gas-phase dissociative electron attachment e⁻ + Rh(MeCp)(C2H4)2 → Rh(C2H4)2⁻ + MeCp by B2GP-PLYP-D3(BJ)//ωB97X-D3(BJ) (remark: not checked against measurements) → thermochemical reaction threshold ΔE(0 K) 2.52 eV
the gas-phase dissociative ionization e⁻ + MoO2ClI → MoO2I + Cl⁺ + 2 e⁻ by r2SCAN-D4//ωB97X-D3(BJ) (remark: not checked against measurements) → thermochemical reaction threshold ΔE(0 K) 17.41 eV
gas-phase dissociative electron attachment e⁻ + InEtCl2 → InEtCl + Cl⁻ by B2GP-PLYP-D3(BJ)//ωB97X-D3(BJ) (remark: not checked against measurements) → thermochemical reaction threshold ΔE(0 K) 0.32 eV
the gas-phase ion-pair formation e⁻ + InMe2(NHtBu) → InMe2⁻ + NHtBu⁺ (rearranged) + e⁻ by r2SCAN-D4//ωB97X-D3(BJ) (remark: not checked against measurements) → thermochemical reaction threshold ΔE(0 K) 6.63 eV
I⁻ + Nb channel in DEA to gaseous NbI by ωB97M-V//ωB97X-D3(BJ) (remark: not checked against measurements) → thermochemical reaction threshold ΔE(0 K) 0.18 eV
gas-phase ion-pair formation e⁻ + Htfac → CF3C(OH)CHC(O)CH2⁺ (rearranged) + H⁻ + e⁻, parent molecule: trifluoroacetylacetone (enol) by r2SCAN-D4//ωB97X-D3(BJ) (remark: not checked against measurements) → thermochemical reaction threshold ΔE(0 K) 11.49 eV
gas-phase dissociative ionization e⁻ + GaMe3(AsH3) → GaMe3 + AsH3⁺ + 2 e⁻ by B2GP-PLYP-D3(BJ)//ωB97X-D3(BJ) (remark: not checked against measurements) → thermochemical reaction threshold ΔE(0 K) 9.95 eV
gas-phase dissociative electron attachment e⁻ + SiHMe → SiH + CH3⁻ by PBE0-D3(BJ)//ωB97X-D3(BJ) (remark: not checked against measurements) → thermochemical reaction threshold ΔE(0 K) 3.12 eV